Simulation summary

Formula; System; Method; Remark; Result
Si(100)-(2×1), with one H on each dimer atom; reaction Si-H* + Si3H8 → Si-SiH(SiH3)2* + H2, 1.18 nm² cell; r²SCAN+rVV10; this method missed its lab check on barriers; "activation barrier (from the adsorbed state) 2.36 eV; transition-state energy (relative to the separated reactants) 1.93 eV"
amorphous SiO2 with 4.1 OH groups per square nanometer; "reaction O-H* + (O)2AlMe* → (O)3Al* + CH4 (later ligand exchange; following O-H* + AlMe3 → O-AlMe2* + CH4 and then O-H* + O-AlMe2* → (O)2AlMe* + CH4; the grafted Al is bonded to two O and one OH of the surface), slab model with a 1.45 nm² lateral cell"; RPBE//r²SCAN+rVV10; "r2SCAN+rVV10 missed its lab check on barriers; one patch of a glass that a learned potential made"; activation barrier 1.07 eV